Calculated properties

Q: What does DFT (r2SCAN) give for Ga3Y5 in P6_3/mcm, No. 193?
A: The density of states within about 0.4 eV of the Fermi level is 1.038 states/eV per atom.

Q: What does r2SCAN-L give for W5Mo7 in P2/m (-2% biaxial strain in the (001) plane) (remark: doubtful)?
A: The density of states within about 0.4 eV of the Fermi level is 0.543 states/eV per atom.

Task: estimate the mBEEF result for ordered Hf0.125Zr0.125Ti0.75N in Fmmm, No. 69 (shear strain of +1.5% between the [100] and [010] directions).
Answer: density of states within about 0.4 eV of the Fermi level 0.399 states/eV per atom

Q: What does DFT (r2SCAN) give for GaMg6Ba2Si2 in Cm, No. 8?
A: The density of states within about 0.4 eV of the Fermi level is 0.408 states/eV per atom.

Task: estimate the SCAN+rVV10 result for GaAuLaCa in P-43m, No. 215.
Answer: density of states within about 0.4 eV of the Fermi level 0.646 states/eV per atom

Q: What does hybrid DFT (HSE06) give for AuNi7Ag2Ca2 in Pm, No. 6?
A: The density of states within about 0.4 eV of the Fermi level is 0.647 states/eV per atom.

Task: estimate the hybrid DFT (HSE06) result for Bi3Sn2Au6Sb in Amm2, No. 38 (+0.8% [001] uniaxial strain).
Answer: density of states within about 0.4 eV of the Fermi level 0.349 states/eV per atom, energy relative to the unstrained cell 0.399 meV/atom and uniaxial stress, positive in tension 0.749 GPa

Task: estimate the DFT (PBEsol) result for Ni2In in Pnma.
Answer: density of states within about 0.4 eV of the Fermi level 0.767 states/eV per atom

Task: estimate the SCAN+rVV10 result for CrMo2WC4 in Amm2, No. 38.
Answer: density of states within about 0.4 eV of the Fermi level 0.245 states/eV per atom

Task: estimate the DFT (PBEsol) result for Mn3PtNi2 in Pmma.
Answer: density of states within about 0.4 eV of the Fermi level 0.736 states/eV per atom, spin polarisation near the Fermi level -22.14 % and largest spin moment on one atom 3.532 μB

Task: estimate the DFT (PBEsol) result for ordered Sn0.5Ge0.5Pb2 in P-3m1, No. 164 (pressurized to 1 GPa).
Answer: density of states within about 0.4 eV of the Fermi level 0.285 states/eV per atom

Task: estimate the DFT (r2SCAN) result for Ta2MnSe4 in C2/m (spins up-up-down).
Answer: density of states within about 0.4 eV of the Fermi level 0.284 states/eV per atom, spin polarisation near the Fermi level 4.63 %, largest spin moment on one atom 4.294 μB and energy relative to the parallel start -19.32 meV per Mn atom

Q: What does TASK give for V5W3Pd4 in Imm2 (remark: doubtful: the average over energy may be far from the value at the Fermi level itself, and can even change the other way)?
A: The density of states within about 0.4 eV of the Fermi level is 0.737 states/eV per atom.

Task: estimate the DFT (PBEsol) result for Sn2Ge2Pb3 in R3m.
Answer: density of states within about 0.4 eV of the Fermi level 0.228 states/eV per atom

Q: What does DFT (r2SCAN) give for Mn6CrTi5 in Immm, No. 71 (+3% [010] uniaxial strain)?
A: The density of states within about 0.4 eV of the Fermi level is 0.972 states/eV per atom, the energy relative to the unstrained cell is 10.63 meV/atom and the uniaxial stress, positive in tension is 8.707 GPa.

Q: What does DFT (PBEsol) give for ordered Al0.5In0.5 in Pmmn, No. 59 (remark: doubtful: the k-mesh, or the interpolation on it, may be too coarse)?
A: The density of states within about 0.4 eV of the Fermi level is 0.440 states/eV per atom.